DFT results

Formula  Space group  Case  Functional  Remark  Substitution energy [eV]
hexagonal CuSrSb  P63/mmc, no. 194  substitutional As impurity at the Sb site (As_Sb), 1 of 8 replaced  GGA-PBEsol  doubtful  -0.17
orthorhombic disilicon dinitride oxide  Cmc21, no. 36  substitutional Al impurity at the Si site (Al_Si), 1 of 12 replaced  r²SCAN  -  1.84